First-principles data

At the rev-vdW-DF2 level, rhombohedral Pd2PtTe3Se3 (space group R3, No. 146) shows a D(E) averaged from about 0.4 eV below to about 0.4 eV above EF of 0.440 states/eV per atom, a shear modulus (VRH average) of 27.85 GPa, an E_Hill of 72.61 GPa, a Γ-point frequency of the computational cell's topmost phonon branch of 193.4 1/cm, a polycrystalline Poisson's ratio ν (Hill average) of 0.303 and a longitudinal wave velocity of the polycrystalline aggregate of 3.465 km/s.